Within r2SCAN+rVV10, LuIr2 (111) (Fd-3m)/InS (010) (Pnnm) is found to have a shortest nearest-neighbor distance across the interface of 2.43 Å and an interfacial dipole of -1.80 eV.